{"formula": "gas-phase reaction ReCp(CO)2(NCMe) → ReCp(CO)2 + MeCN", "case": "NCMe: acetonitrile", "xc": "a collision-limit estimate on CCSD(T)//PBE0-D3(BJ)", "remark": "not checked against measurements", "log10 of the upper limit to the high-pressure-limit rate constant (s⁻¹) at 200 °C": -1.0, "log10 of the upper limit to the high-pressure-limit rate constant (s⁻¹) at 300 °C": 2.3}